{"formula": "hexagonal Ti6Ga2Al", "sg": "P-62m, no. 189", "xc": "r2SCAN", "volume [Å^3/atom]": 16.8}
{"formula": "trigonal RbCoTeO6", "sg": "P312, no. 149", "xc": "r2SCAN+U", "mean net atomic charge of Rb from Bader analysis [e]": 0.92, "mean net atomic charge of Co from Bader analysis [e]": 1.78, "mean net atomic charge of Te from Bader analysis [e]": 3.38, "mean net atomic charge of O from Bader analysis [e]": -1.01}
{"formula": "hexagonal Tl2TiGe3O9", "sg": "P6_3/m, no. 176", "xc": "r2SCAN", "Ge 4s electron count per atom (filled states)": 0.5, "normalized first moment of the occupied Ge 4s projected density of states about the VBM [eV]": -7.61, "Ge 4p electron count per atom (filled states)": 1.0, "normalized first moment of the occupied Ge 4p projected density of states about the VBM [eV]": -4.53, "O 2p electron count per atom (filled states)": 5.0, "normalized first moment of the occupied O 2p projected density of states about the VBM [eV]": -2.63}
{"formula": "hexagonal Hf3Zr3NiSn2", "sg": "P-62m, no. 189", "xc": "r2SCAN", "DOS at the Fermi level [per eV per atom]": 0.75}
{"formula": "gamma-chlorpropamide (C10H13ClN2O3S)", "xc": "r2SCAN+rVV10", "N 2p electron count per atom (filled states)": 3.8, "normalized first moment of the occupied N 2p projected density of states about the VBM [eV]": -4.81, "S 3p electron count per atom (filled states)": 1.5, "normalized first moment of the occupied S 3p projected density of states about the VBM [eV]": -7.13, "Cl 3p electron count per atom (filled states)": 5.1, "normalized first moment of the occupied Cl 3p projected density of states about the VBM [eV]": -2.90}
{"formula": "rhombohedral Ca2RhB", "sg": "R3m, no. 160", "xc": "r2SCAN+rVV10", "modulus of elasticity in shear [GPa]": 16.8, "Young's modulus [GPa]": 45.4, "lateral contraction ratio ν": 0.35, "theoretical density [g/cm3]": 3.60, "B [GPa]": 50.1, "Ranganathan–Ostoja-Starzewski anisotropy index": 3.7}
{"formula": "Na2InPuBr6", "sg": "R3", "xc": "r2SCAN+U", "size of the spin moment per plutonium atom with spin-orbit interaction included [μ_B]": 4.65, "total spin magnetic moment with spin-orbit coupling [μB per formula unit]": 4.86}
{"formula": "triclinic C16H14CuIN2S3", "sg": "P-1, no. 2", "xc": "r2SCAN+rVV10 shifted to the HSE06 gap", "direct absorption edge (α = 1 μm⁻¹) [eV]": 3.08, "computed offset of the absorption onset above the band gap [eV]": 0.09, "direct absorption edge (α = 10 μm⁻¹) [eV]": 3.47, "α_dir(589 nm) [per μm]": 0.00, "maximum theoretical PV efficiency for a 0.5-micrometer-thick absorber (direct absorption only) [%]": 3.5}
{"formula": "Ti4CuInC2", "sg": "P-6m2", "xc": "r2SCAN", "imaginary part of the interband dielectric function at 0.5 eV": 48, "imaginary part of the interband dielectric function at 0.75 eV": 42, "imaginary part of the interband dielectric function at 1 eV": 31, "imaginary part of the interband dielectric function at 1.25 eV": 23, "imaginary part of the interband dielectric function at 1.5 eV": 19, "imaginary part of the interband dielectric function at 2 eV": 15}
{"formula": "AgAuGa2S4", "sg": "I-4", "xc": "r2SCAN", "conduction-band effective mass parallel to the ab plane [mₑ]": 0.16, "me*[001] [mₑ]": 0.14}
{"formula": "Ti2AuZn3", "sg": "Fmmm", "xc": "r2SCAN", "size of the spin moment per titanium atom with spin-orbit interaction included [μ_B]": 0.75}
{"formula": "trigonal Sr2ZnH6", "sg": "P-3m1, no. 164", "xc": "r2SCAN shifted to the HSE06 gap", "long-wavelength index of refraction": 2.18, "electronic part of the relative permittivity (εel)": 4.74, "optical constant n at 589 nm": 2.28, "long-wavelength refractive-index anisotropy": 0.041, "birefringence (λ = 589 nm)": 0.047, "direct absorption edge (α = 1 μm⁻¹) [eV]": 3.49}
{"formula": "tetragonal Co2ZrGe4O12", "sg": "P4/nbm, no. 125", "xc": "r2SCAN+U", "mean net atomic charge of Co from Bader analysis [e]": 1.46, "mean net atomic charge of Zr from Bader analysis [e]": 2.76, "mean net atomic charge of Ge from Bader analysis [e]": 2.50, "mean net atomic charge of O from Bader analysis [e]": -1.31}
{"formula": "monoclinic ScCoZn11", "sg": "C2/m, no. 12", "xc": "r2SCAN", "ΔEf [eV per atom]": -0.15}
{"formula": "triclinic MnGa2TeS3", "sg": "P1, no. 1", "xc": "r2SCAN", "net magnetic moment μ [Bohr magnetons per atom]": 0.00}
{"formula": "Mn(C3H6O)2(SCN)2", "sg": "P-1", "xc": "HSE06", "computed smallest direct gap [eV]": 3.91}
{"formula": "orthorhombic AgScSnS3", "sg": "Pnma, no. 62", "xc": "r2SCAN shifted to the HSE06 gap", "computed offset of the absorption onset above the band gap [eV]": 0.30, "direct absorption edge (α = 10 μm⁻¹) [eV]": 2.69, "α_dir(589 nm) [per μm]": 0.036, "maximum theoretical PV efficiency for a 0.5-micrometer-thick absorber (direct absorption only) [%]": 14.5}
{"formula": "tetragonal ScZrCo2", "sg": "P4/mmm, no. 123", "xc": "r2SCAN", "real part of the dielectric constant at a wavelength of 633 nm": 11, "imaginary part of the dielectric function at 633 nm": 17}
{"formula": "tetragonal Ba2AgRhO6", "sg": "I4/m, no. 87", "xc": "HSE06", "computed energy band gap [eV]": 0.00}
{"formula": "monoclinic La3Cu2Sn4", "sg": "C2/m, no. 12", "xc": "r2SCAN", "average Bader volume of La [Å³]": 24.4, "average Bader volume of Cu [Å³]": 18.0, "average Bader volume of Sn [Å³]": 31.1}
{"formula": "tetragonal ScIr2SiB", "sg": "I4mm, no. 107", "xc": "r2SCAN", "width of the photon-energy range with hyperbolic dispersion [eV]": 0.15, "mean imaginary part of the interband dielectric function from 800 to 2500 nm": 21}
{"formula": "triclinic C6H9N3S", "sg": "P-1, no. 2", "xc": "r2SCAN+rVV10", "CBM effective mass [mₑ]": 3.50}
{"formula": "monoclinic Ba3Sc2Sb4", "sg": "C2/m, no. 12", "xc": "r2SCAN+rVV10", "ΔEf [eV per atom]": -1.16}
{"formula": "Pb(N3)Br", "sg": "Pnma", "xc": "r2SCAN", "Pb 6s electron count per atom (filled states)": 2.0, "normalized first moment of the occupied Pb 6s projected density of states about the VBM [eV]": -6.51, "Pb 6p electron count per atom (filled states)": 1.1, "normalized first moment of the occupied Pb 6p projected density of states about the VBM [eV]": -3.39, "N 2p electron count per atom (filled states)": 3.2, "normalized first moment of the occupied N 2p projected density of states about the VBM [eV]": -4.76}